DFT results

With rev-vdW-DF2, we obtain for tricarbonyl(1,3-cyclohexadiene)ruthenium adsorbed on bare Co(0001) (coverage 1.19 per nm², intact) a shortest Ru(adsorbate)-Co(surface) bond length of 2.54 Å.